Compound, Symmetry, System, Method, Ionization potential (IP) [eV]
KGdS2(10-11), R-3m, "top layer a half layer of K, then S, from the bulk band edges", r2SCAN+rVV10, 4.77
Cs3AsSe4(011), Pnma, "top layer Se, then Cs, from the bulk band edges", r2SCAN+rVV10, 4.90